First-principles data

6-atom Co cluster on the bare RuAl(110) surface, most stable structure located, not reacted with the substrate by PBEsol (remark: the same calculation in r2SCAN+rVV10 missed its lab check; a larger cell may hold a lower, longer shape) → energy required to break up into separate 4- and 2-atom clusters on the surface 1.11 eV
Pd_n cluster (n = 6) adsorbed on a 1T-phase HfS$_{2}$ monolayer, most stable structure located, not reacted with the substrate by PBEsol (remark: the same calculation in r2SCAN+rVV10 missed its lab check; a larger cell may hold a lower, longer shape; rests on an intact structure that is metastable against reacting with the surface) → energy required to break up into separate 4- and 2-atom clusters on the surface -0.05 eV
α-MoO$_{3}$(010)-supported Mo_6 cluster (bare support), most stable structure located, not reacted with the substrate by HSE06+D3(BJ)//r2SCAN+rVV10 (remark: the same calculation in r2SCAN+rVV10 missed its lab check; an atom lies within the surface; includes a change of depth between the clusters; a larger cell may hold a lower, longer shape; the program warned about an electronic state) → energy required to break up into separate 4- and 2-atom clusters on the surface -1.07 eV
a 6-atom Fe cluster on bare GaN(10-10), lowest form found, unreacted with the surface by rev-vdW-DF2 (remark: the same calculation in r2SCAN+rVV10 missed its lab check; a larger cell may hold a lower, longer shape; rests on an intact structure that is metastable against reacting with the surface; the flat form isn't level) → energy required to break up into separate 4- and 2-atom clusters on the surface 1.38 eV